Within r²SCAN, CuMnVS4 (Imma) is found to have a spontaneous magnetization of 0.49 T and a spin polarization P at the Fermi energy of 100 %.
Within r2SCAN+U, K1 Mn1 O8 S2 (P-1, no. 2) is found to have a spontaneous magnetization of 0.28 T.
As4 Cu3 Mg3 O16 (P21/c, no. 14) was studied in r2SCAN+U, where its spontaneous magnetization equals 0.037 T.
Within r²SCAN, the manganese boride Mn5B6 (Cmmm, no. 65) is found to have a spontaneous magnetization of 1.46 T and a spin polarization P at the Fermi energy of 23 %.
Within r2SCAN+U+rVV10, K3Na3VBr8 (R-3m) is found to have a spontaneous magnetization of 0.076 T.
the barium copper vanadium sulfide BaCuVS3 (Cmcm, no. 63) was studied in r²SCAN, where its spontaneous magnetization equals 0.19 T and its spin polarization P at the Fermi energy equals 100 %.
Within r²SCAN, the cesium sodium silver fluoride CsNaAgF6 (C2, no. 5) is found to have a spontaneous magnetization of 0.064 T.
Ba8In3 intermetallic (P-1, no. 2) was studied in r²SCAN, where its spontaneous magnetization equals 0.023 T and its spin polarization P at the Fermi energy equals 98 %.
the silver plutonium fluoride Ag2PuF6 (Immm, no. 71) was studied in r2SCAN+U, where its spontaneous magnetization equals 0.34 T.
Within r²SCAN, La6PtAu2N (P21/c) is found to have a spontaneous magnetization of 0.018 T and a spin polarization P at the Fermi energy of -7 %.
K2CaUSe4 (P2/m) was studied in r2SCAN+rVV10, where its spontaneous magnetization equals 0.099 T.
the strontium manganese rhenium oxide Sr2MnReO6 (P21/c, no. 14) was studied in r2SCAN+U, where its spontaneous magnetization equals 0.36 T and its spin polarization P at the Fermi energy equals -100 %. In the lab, it shows a saturation moment per atom of 0.28 μB (double perovskite, 4.2 K, at 5 T).
Rb3Cr(O2)4 (I-42m) was studied in r²SCAN, where its spontaneous magnetization equals 0.061 T.
Within r²SCAN, PaPuGa6 intermetallic (P-6m2, no. 187) is found to have a spontaneous magnetization of 0.35 T and a spin polarization P at the Fermi energy of 21 %.
CeTh3Bi4 intermetallic (Cmmm, no. 65) was studied in r2SCAN+rVV10, where its spontaneous magnetization equals 0.051 T and its spin polarization P at the Fermi energy equals 14 %.
CePuH2Br4 (P-6m2) was studied in r2SCAN+rVV10, where its spontaneous magnetization equals 0.36 T.
Within r2SCAN+U+rVV10, the silver copper chloride Ag2CuCl6 (P21/c, no. 14) is found to have a spontaneous magnetization of 0.058 T and a spin polarization P at the Fermi energy of -2 %.
ZnCrN2 (I-42d) was studied in r²SCAN, where its spontaneous magnetization equals 0.52 T and its spin polarization P at the Fermi energy equals 99 %.
Hf4ZrCo5 intermetallic (P4/mmm, no. 123) was studied in r²SCAN, where its spontaneous magnetization equals 0.36 T and its spin polarization P at the Fermi energy equals 60 %.
Co2PdRhO6 (R3) was studied in r2SCAN+U, where its spontaneous magnetization equals 0.35 T.
Within r2SCAN+U+rVV10, MnNpBr6 (R-3) is found to have a spontaneous magnetization of 0.38 T.
Within r2SCAN+rVV10, the thallium cobalt protactinium selenide TlCoPaSe3 (Cmcm, no. 63) is found to have a spontaneous magnetization of 0.077 T and a spin polarization P at the Fermi energy of -100 %.
V3FeRu intermetallic (C2/m, no. 12) was studied in r²SCAN, where its spontaneous magnetization equals 0.32 T and its spin polarization P at the Fermi energy equals 26 %.
Within r²SCAN, the lithium barium tantalum oxide Li2Ba3TaO6 (P-3m1, no. 164) is found to have a spontaneous magnetization of 0.047 T and a spin polarization P at the Fermi energy of 38 %.